Calculated properties

At the LAK level, In2Sc3AlN6 (space group Pm) shows a mean electron effective mass of 0.56 electron masses.
According to GGA-PBEsol, KCN5O2 (space group Cc) (ε_biax = -1% in the (001) plane) (remark: doubtful) has a mean electron effective mass of 5.51 electron masses.
According to r²SCAN, Be2Cd2Se3Te (space group C2) has a mean electron effective mass of 0.19 electron masses.
At the SOGGA11 level, C10H12P2O4 (space group P-1) (at 0.5 GPa) shows a mean electron effective mass of 2.20 electron masses.
According to GGA-PBEsol, ZnHgSSe (space group P3m1) (-4.5% biaxial strain parallel to (10-10), zero out-of-plane strain) has a mean electron effective mass of 0.06 electron masses.
At the r2SCAN+D3(BJ) level, C6H2F4O2 (space group P21/c) shows a mean electron effective mass of 0.62 electron masses.
According to r²SCAN, Li2TlGaSe4 (space group Ama2) has a mean electron effective mass of 0.11 electron masses.
At the mBJ level, SrPtTeO6 (space group P312) (remark: doubtful) shows a mean electron effective mass of 2.22 electron masses.
At the GGA-PBEsol level, Sn2LaTaO6 (space group R-3) shows a mean electron effective mass of 0.47 electron masses.
At the GGA-PBEsol level, KGeO2H (space group Cmcm) shows a mean electron effective mass of 2.28 electron masses.
At the rVV10 level, C4H6N2O4 (space group P-1) (at 2 GPa) (remark: doubtful) shows a mean electron effective mass of 4.65 electron masses.
In experiments on unstrained CdTe (F-43m), the electron mass is 0.11 m_e (298 K). At the GLLB-SC level, wurtzite cadmium telluride (ε_biax = +1.6% in the (10-10) plane) shows a mean electron effective mass of 0.08 electron masses.